According to r²SCAN, Sc4NiPt3Sb4 in P-43m has a formation energy of -1.2 eV per atom.